Calculated properties

Crystal	Symmetry	System	Method	Remark	Result
(110)-oriented Hf4Mn surface	#87	d_slab = 10.9 Å	PBEsol+DMFT	-	largest lasting magnetic moment of any d shell in the paramagnetic regime 0.231 μ_B; highest instantaneous on-site magnetic moment of the d electrons 1.849 μ_B; m*/m_band 1.080
Cd3Hg2STe4	P1	(010) surface, 6.7 Å film	SevenNet-l3i5+D3(BJ) (machine-learned potential)	-	specific surface energy 0.34 J/m^2
Ba2GaSe	Cmcm	-	HSE06	-	theoretical band-gap energy 0.00 eV
(100)-oriented ScRhSi3 surface	#65	d_slab = 3.9 Å	HSE12s	-	D(E) averaged from about 0.2 eV below to about 0.2 eV above EF 0.470 states/eV per atom
Hf3ZrMn2	#123	neutral v_Zr center, simulation box of 24 atoms	PBEsol	-	mean outward displacement of first-shell atoms from the defect site -0.019 angstrom; maximum atomic displacement in the host lattice 0.090 angstrom
Ca2TiO4	#70	neutral Ca_i center, 28-atom cell, μi = μi(pure element)	LDA	doubtful: it includes the strain energy of another functional's geometry	formation energy 2.37 eV
TiMnCoSn	F-43m	neutral Mn-on-Co antisite, 32-atom cell, from the pure elements	LDA	doubtful: it includes the strain energy of another functional's geometry	formation energy 0.78 eV
Hf3VSe6Te2	#6	-	r2SCAN	-	net magnetization 0.11 μB/atom
La4Ni3PdZn2	#8	-	HSE06	-	D(E) averaged from about 0.4 eV below to about 0.4 eV above EF 0.557 states/eV per atom; ΔE_mix vs. Immm La2Ni2Zn and Immm La2Pd2Zn 3.074 meV atom⁻¹
calcium thiosilicate (Ca2SiS4)	#70	(001) slab, d_slab = 11.2 Å	r2SCAN	-	E_vac − E_CBM 3.17 eV
Sr5Ca2	#12	neutral v_Ca center, simulation box of 28 atoms	PBEsol	-	D(E) averaged from about 0.4 eV below to about 0.4 eV above EF 1.331 states/eV per atom
Ta2MoSi2C5	#156	neutral Ta_Mo center, 40-atom cell, μi = μi(pure element)	r2SCAN	-	formation energy -1.08 eV